At the LAK on r2SCAN geometries level, a Ga atom (bonded to 5 O at 1.90 to 1.98 Å) in a-In-Ga-O (cation ratio In:Ga = 1:5) (defect-free, quenched sample 7) (remark: such values missed their lab check; a learned potential made the glass) shows a ⁷¹Ga C_Q of 14.0 MHz.
At the HSE06 on r2SCAN geometries level, a Ga atom (bonded to 4 O; 3.58 Å from the defect) at interstitial H (charge -1; as a hydroxyl; nearest metals Ga at 2.3 Å, Ga at 2.5 Å, Ga at 2.6 Å, Zn at 2.7 Å and Ga at 2.9 Å) in a-Ga-Zn-O (cation ratio Ga:Zn = 5:1) (remark: such values missed their lab check; a learned potential made the glass; metals trap two of the electrons; the sign means little, as η is near 1) shows a ⁷¹Ga C_Q of -18.7 MHz.
At the LAK on r2SCAN geometries level, a Ga atom (neighbours O at 1.85, 1.85 and 1.95 Å; H at 1.59 Å; nearest metal Ga at 3.09 Å; 1.59 Å from the defect) at an O vacancy holding two H (charge 0; as two H on metals; the missing O was bonded to 3 Ga; nearest metals Ga at 1.9 Å, Ga at 2.2 Å, Ga at 2.6 Å, Ga at 2.7 Å and Ga at 2.9 Å) in Ga2O3 in the amorphous state (remark: such values missed their lab check; a learned potential made the glass) shows a ⁷¹Ga C_Q of -26.8 MHz and a η (EFG) of 0.76.
According to r2SCAN with semicore states, a Ga atom (bonded to 4 O at 1.80 to 1.89 Å) in a-Ga-Zn-O (cation ratio Ga:Zn = 1:1) (defect-free, quenched sample 5) (remark: such values missed their lab check; a learned potential made the glass) has a ⁷¹Ga C_Q of -20.5 MHz.